Formula	Symmetry	System	Functional	Result
BaAl₂S₄ (barium thioaluminate)	I422, No. 97	temperature: 300	Boltzmann equation in PBEsol	mean κL at room temperature (BTE, PBEsol) 4.11 W/m·K; phonon thermal conductivity κph in the direction where it is lowest, from the Boltzmann equation with the PBEsol functional at room temperature 2.03 W/m·K; lattice thermal conductivity anisotropy κ_max/κ_min at room temperature (PBEsol, BTE) 4.07; average fractional linewidth Γ/ω at room temperature from the phonon BTE with PBEsol force constants 1.8 %; κC/(κP + κC) at room temperature (PBEsol phonon BTE) 3 %
Rh2O3	R-3c	-	Boltzmann equation in PBEsol	mean κL at room temperature (BTE, PBEsol) 62.49 W/m·K
PdAu₂O₄	Cmmm, No. 65	temperature: 300	Boltzmann equation in PBEsol	mean κL at room temperature (BTE, PBEsol) 43.74 W/m·K
NaRhO2	P63/mmc	temperature: 300	Boltzmann equation in PBEsol	mean κL at room temperature (BTE, PBEsol) 29.74 W/m·K